Calculated properties

| compound | space group | system | theory | remark | result |
|---|---|---|---|---|---|
| slab of Si(110) whose top-layer atoms are each capped with one H | - | etch step (*Si)(*SiH)2Si(OH) + H2O(g) → (*Si)(*SiH)Si(OH)2 + *SiH2 (H2O breaking the Si-Si chain bond), 1.25 nm² surface cell | HSE06-D3(BJ)//r²SCAN+rVV10 | r2SCAN+rVV10 missed its lab check on barriers | activation barrier relative to the adsorbed reactants 2.33 eV; ΔETS vs. isolated reactants 1.98 eV; backward activation energy Ea,b 1.62 eV |
| bare (110) face of molybdenum | - | H2 adsorbed on a full inhibitor layer of (dimethylamino)trimethylsilane (bound by SiMe3(NMe2) → SiC5H14N* + ½ H2; 2.0 per nm²), A = 1.54 nm², P = 10 Pa | transition-state theory on optB88-vdW//r²SCAN+rVV10 | r2SCAN+rVV10 missed its lab check on layers' densities and losses | log10 θeq of the intact molecule at 250 °C, neglecting reactions -9.4 |
| the gas-phase dissociation GeMe2(SiH3)⁻ → GeMe2 + SiH3⁻ | - | - | ωB97M-V//ωB97X-D3(BJ) | not checked against measurements; a structure keeps a stray imaginary mode | D(0 K) 2.07 eV |
| oxygen interstitial in melt-quenched amorphous InGaZnO4 (3 K/ps) | - | charge -1, with O bonded to Zn at 1.95 Å, Zn at 2.06 Å | r²SCAN | a learned potential made the glass | Bader charge of that O -0.90 e |
| reaction HCl* + O* → OH* + Cl* on Si-terminated MnP-type RhSi(011) (axes b < a < c) | - | - | harmonic transition-state theory on rev-vdW-DF2 | this method missed its lab check on barriers | lg(kf/s⁻¹) at 200 °C, site-normalised, unit coverages 12.3; lg(kf/s⁻¹) at 300 °C, site-normalised, unit coverages 12.4; lg(kf/s⁻¹) at 400 °C, site-normalised, unit coverages 12.5; base-10 logarithm of the per-site reverse rate constant in s⁻¹ at 300 °C and unit coverages -6.8 |
| bare Cu(111) | - | reaction [C12H28NSi]* + HfCl4 → Cl* + [C12H28NSi]HfCl3* at a full inhibitor layer of (dimethylamino)dimethyl(octyl)silane (bound by SiMe2(nOct)(NMe2) → SiC12H28N* + ½ H2; 1.3 per nm²), 1.48 nm² cell | rev-vdW-DF2//r²SCAN+rVV10 | not checked against measurements | saddle-point energy relative to the isolated reactants 0.78 eV; activation energy from the adsorbed state 1.16 eV; ΔEr for forming the adsorbed products from the non-interacting reactants 0.50 eV |
| reaction Ni(Me-amd)2* → Ni(Me-amd)* + Me-amd* on Ni/Si-terminated NiSi(111) | - | Me-amd: N,N'-dimethylacetamidinate | harmonic transition-state theory on rev-vdW-DF2 | this method missed its lab check on barriers | log10 k_fwd (s⁻¹) at 200 °C 10.7; log10 k_fwd (s⁻¹) at 300 °C 11.1; log10 k_fwd (s⁻¹) at 400 °C 11.3; base-10 logarithm of the per-site reverse rate constant in s⁻¹ at 300 °C and unit coverages -0.2; log10 of the reactive uptake coefficient per gas-surface collision at T = 300 °C 0.0 |
| P atom at the [1-100]-axis symmetric tilt grain boundary on the (11-24) plane of hcp Ru | - | lowest-energy site, one solute atom per 0.65 nm² | r²SCAN | - | r_min(P–Ru) measured from the solute 2.23 angstrom; Bader charge of solute P -0.21 e; Voronoi volume of the P solute 11.1 Å3 |
| SrTiO3 perovskite | - | (110) epilayer, biaxial strain +3%, SG Cc | DD-PBE0 on r²SCAN+rVV10 geometries | not checked against measurements | computed electronic band gap 3.8 eV |
| B-doped wurtzite AlN with B on 16.7% of cation sites | - | (0001) film, -1% epitaxial strain, one Al40B8N48 SQS supercell | r²SCAN+rVV10 | - | Q_Bader(Al), mean 2.50 e; Q_Bader(B), mean 2.20 e; Q_Bader(N), mean -2.45 e |
| SiO2 glass | - | reaction Si-O + H2O → Si-OH + H-O of one molecule with one Si-O bond, for one representative 1.63 Å Si–O bond, attacked Si coordinated by 4 O, leaving O by 2 Si, Si–O–Si angle 126° | r²SCAN+rVV10 | not checked against measurements; a learned potential made the glass | energy of the molecular precursor state relative to the gas-phase molecule plus the empty glass -0.51 eV |
| N_i in a supercell of a-HfO2 between TiN(111) electrode slabs with an added 5.2 O per nm² | - | d = 1.6 Å from the electrode's outermost plane, interface 1, 8.6×10¹³ cm^-2 | HSE | one site in one model; the defect moves or rebonds away from this site; includes a wider rearrangement of the stack; run without spin; not checked against measurements | E^f at EF of the metal electrode, vs. N2 molecules -3.63 eV |
| beta-Ga2O3 | #12 | gallium-site beryllium next to oxygen-site sulfur (BeGa–SO), charge +3, at a 6-fold site of Ga and a 4-fold site of O, C1 but nearly Cs symmetry, local vibrational mode: the 2nd highest of 3, an asymmetric O-S-O stretch | HSE06 at r²SCAN's lattice | its lab check passed, but had no case like this; the structure may be metastable in r2SCAN | harmonic vibrational frequency 940 1/cm |
| perovskite SrTiO3 with 1 Ba for Sr in 4 formula units | - | (110) film at 0% biaxial strain, space group Pm, pseudocubic axes a ≤ b, single domain at 0 K and fixed strain | r²SCAN+rVV10 with PBEsol's Born charges and ε∞ | this method missed its lab check; functionals disagree over twofold along one direction; for one orientation of the dopants; the cell is polar, so this may be a frozen ferroelectric's response; omits the quantum motion that keeps real SrTiO3 non-polar | mean static relative permittivity 200; out-of-plane static dielectric constant 145; static dielectric constant along a 189; b-axis static k value 189; static dielectric constant along c 223 |
| β-Si3N4(0001) with 6.0 NH2 and 6.0 NH per nm² | - | band of the symmetric N-H stretch of NH2 bonded to Si (one mode per cell) at the reacting site before the step N-MoF5* + NH3 → N-MoF4(NH2)* + HF (earlier: MoF6 binds at N-H and loses F as HF; one surface proton had also moved), 1.5 nm² cell | GGA-PBEsol | - | ⟨d⟩ of the stretching bonds 1.022 angstrom |
| gaseous Ru(dmae) | - | name: (2-dimethylaminoethoxo)ruthenium | ωB97M-V//ωB97X-D3(BJ) | a ground state's spin is unsure | electronic energy of the S = 3/2 state relative to the S = 1/2 state 0.11 eV |
| F adsorbed on clean Ir(111), coverage 3.9 nm⁻² | - | 0.76 nm² surface cell | RPBE//r²SCAN+rVV10 | r2SCAN+rVV10 missed its lab check on level shifts | φ 6.45 eV; ΔWF vs. unmodified surface 1.09 eV |
| gas-phase abstraction Ru(EtCp)(dmpd) + CH3 → Ru(cyclo[C(CH2CH2)CHCHCHCH])(dmpd) + CH4 | - | dmpd: 2,4-dimethylpentadienyl | PW6B95-D3(BJ)//ωB97X-D3(BJ) | the same calculation in ωB97M-V missed its lab check on activation energies | activation enthalpy ΔH‡ at 298 K for the doublet pathway from isolated reactants 42.7 kJ mol⁻¹ |
| Ni2Al3 intermetallic | #164 | Ni-rich by 0.2 at.% | r²SCAN + dilute-defect thermodynamics | this method missed its lab check on diffusion in compounds; a lower path may exist | Q_eff ⊥ c (300 °C, Al antisite-vacancy pair, formation + migration) 5.10 eV; Q_eff ⊥ c (300 °C, Ni antisite-vacancy pair, formation + migration) 5.38 eV; effective activation energy for divacancy-mediated diffusion in the basal plane at 300 °C (formation + migration) 4.93 eV |
| Si(NHSiH3)2(OH)-NHSiH3 + N(CH3)4⁺/OH⁻ reaction in water (Si–N cleavage, silicon nitride cluster model) | - | 3 additional explicit water molecules, 1 M preassociated etchant, associative pathway | ωB97M-V/C-PCM//B3LYP-D4 | this method missed its lab check; ωB97M-V's Si-N barriers are far below those from measured etch rates | maximum Gibbs energy rise from the reactants or any minimum to a later transition state at 25 °C 63.3 kJ mol⁻¹; log10 of the Eyring rate constant per bond (s⁻¹) at 25 °C and 1 M preassociated etchant 1.7 |
| Co(CO)⁺ + SiH3 + 2e⁻ channel in electron ionization of gas-phase Co(SiH3)(CO) | - | - | ωB97M-V//ωB97X-D3(BJ) | not checked against measurements | thermochemical reaction threshold ΔE(0 K) 9.42 eV |
| decomposition of adsorbed W(C2H4)Cl4 to adsorbed WCl4 and adsorbed C2H4 on the W(110) surface | - | - | optB88-vdW//rev-vdW-DF2 | this method puts whole depositions too far uphill | energy of reaction with all species adsorbed separately -0.44 eV |
| D023 Al3Zr | I4/mmm | averaged over orientations, single crystal with fully diffuse surfaces, D023 structure | RPBE + a Boltzmann size-effect model | not checked against measurements; its bulk resistivity comes from a calculation that missed its lab check | square-wire resistivity at 295 K and 5 nm linewidth 55.8 μΩ-cm; square-wire resistivity at 295 K and 10 nm linewidth 33.8 μΩ-cm; square-wire resistivity at 295 K and 20 nm linewidth 22.6 μΩ-cm; square-wire resistivity at 295 K and 50 nm linewidth 16.0 μΩ-cm |
| the gas-phase dissociative electron attachment e⁻ + EtCOOH → CH3CH2CO2⁻ + H | - | parent molecule: propionic acid | ωB97M-V//ωB97X-D3(BJ) | not checked against measurements | thermochemical reaction threshold ΔE(0 K) 1.42 eV |
| copper interstitial in amorphous Zn2SiO4 | - | εF = Eg/2, referenced to the VBM | HSE06 on r²SCAN geometries | not checked against measurements; a learned potential made the glass | most stable charge state 2 e |
| gas-phase dissociation Si(CH2Ph)F3 → SiF3 + CH2Ph | - | - | r²SCAN-D4//ωB97X-D3(BJ) | not checked against measurements | BDE at 0 K 3.41 eV |
| LuIr3B2 (lutetium iridium boride) | #191 | - | RPBE + Boltzmann transport | the same calculation in r2SCAN missed its lab check; the phonons aren't converged; the lattice has imaginary phonons at 295 K in one or more functionals; the mean free path is too short for Boltzmann transport to be reliable | electron-phonon resistivity at 295 K along [100] 115 μΩ-cm; ρc(295 K), phonon-limited 28.7 μΩ-cm; direction-averaged phonon-limited resistivity at 295 K 57.4 μΩ-cm |
| CHCHCHCHCHO on Rh(111) | - | - | r²SCAN+rVV10//rev-vdW-DF2 | the same calculation in rev-vdW-DF2 missed its lab check; the slab's lower magnetic state isn't used | formation energy (gas-phase references: CH4, H2O, H2) 4.75 eV |
| atomic Br adsorbed on bare Ge(100), with buckled dimers (p(2×2)) | - | coverage 0.78 per nm² | r²SCAN+rVV10 | - | total Bader charge summed over the adsorbate atoms, net of nuclear charge -0.49 e; vacuum level shift upon adsorption 0.26 eV; absolute net spin population of the adsorbate from Hirshfeld analysis 0.00 μ_B |
| sodium ad-atom on a free-standing single sheet of hexagonal BN | - | - | HSE | lacks dispersion, which matters here; not checked against measurements | binding energy of the free neutral atom to the sheet (positive if bound) 0.01 eV |
| interstitial-type H defect near the interface of a monoclinic HfO2(001) layer on non-crystalline SiO2 | - | distance to interface 1 = 0.5 Å, in a-SiO2, CN(O) = 1 at q = +1, CN(Hf) = 2 at q = -1 | HISS | one site in one model; a metastable level in HSE06; the H stays a proton, with its electrons on the stack's own atoms; its depth differs with its charge; the same calculation in HSE06 missed its lab check | 0/-1 transition energy with respect to the valence-band top of monoclinic HfO2 3.84 eV |
| gas-phase dissociative ionization e⁻ + ZnMe(SMe) → Zn(SMe)⁺ + CH3 + 2 e⁻ | - | - | CCSD(T)//ωB97X-D3(BJ) | not checked against measurements | thermochemical reaction threshold ΔE(0 K) 10.95 eV |